When Mg3ZnO4 (Pm-3m) is calculated with PBE, the lattice constant a is 4.275 Å. We ran PBEsol on a sheet of Zr3Cl4F2 and found that its electron affinity is 2.93 eV.